compound & case & functional & remark & electron binding energy of occupied level 20, numbered downward from the highest with degenerate levels taken together [eV] & electron binding energy of occupied level 21, numbered downward from the highest with degenerate levels taken together [eV] & electron binding energy of occupied level 22, numbered downward from the highest with degenerate levels taken together [eV] & electron binding energy of occupied level 23, numbered downward from the highest with degenerate levels taken together [eV] \\
\hline
gaseous Sb(OH)(OiPr)2 & name: hydroxodiisopropoxoantimony & G0W0@ωB97X-D3(BJ)//ωB97X-D3(BJ) & not checked against measurements & 22.5 & 24.5 & 30.1 & 30.8 \\